Q: What does PET-OMat-S (machine-learned potential) give for TiSiCSn (#156)?
A: The volume is 17.9 Å³/atom.

Q: What does r2SCAN+rVV10 give for ZnSe (#129)?
A: The density is 5.359 g/cm³, the mean distance to the nearest neighbour is 2.507 Å, the lattice constant a is 4.075 Å, the lattice constant c is 5.388 Å and the mean distance from the Zn site to its 8 nearest neighbours is 2.694 Å.
Experimentally, ZnSe (cubic, F-43m) has a density of 5.26 g/cm³.

Task: estimate the PBE+D3(BJ) result for InGaS₂ (#160) (remark: without LO-TO splitting).
Answer: highest zone-center phonon 323 cm-1

Task: estimate the PET-OMAD-S (machine-learned potential) result for BaAl₂ (#129).
Answer: lowest optical phonon at the zone centre (negative if imaginary) 79.67 cm⁻¹

Q: What does DFT-PBE give for K2PdC2 (P-3m1) (+2.4% uniaxial strain along [0001], other dimensions held)?
A: The mean distance to the nearest neighbour is 2.139 Å, the shortest distance from C to its first shell of neighbours is 1.279 Å and the longest distance from C to its first shell of neighbours is 1.279 Å.

Q: What does rev-vdW-DF2 give for Pb₂BiTaO₆ (#25)?
A: The volume is 17.0 Å³/atom.

Task: estimate the MACE-MPA-0+D3(BJ) (machine-learned potential) result for HfPtS₂Se₂ (#10).
Answer: bulk modulus 44 GPa

Q: What does PET-OMAD-S (machine-learned potential) give for Ti₈Si₇Ge (#10) (under uniaxial strain of +2.4% in the [100] direction) (remark: doubtful)?
A: The energy relative to the unstrained cell is 1.321 meV/atom and the uniaxial stress, positive in tension is 1.126 GPa.

Q: What does DFT-PBEsol give for Y₂InN₃ (#15)?
A: The volume is 13.8 Å³/atom.

Task: estimate the DFT-PBE result for Sc2InN3 (Immm) (-2% uniaxial strain along [010]).
Answer: calculated smallest direct gap 1.499 eV

Task: estimate the PBE+D3(BJ) result for WMoSeTe₃ (#6) (+2% (001) biaxial strain).
Answer: volume 23.8 Å³/atom

Q: What does rigid-ion Morse (force field) give for MgZnO₂ (#156)?
A: The energy relative to the Cm order with 56% unlike pairs is 0.899 meV/atom.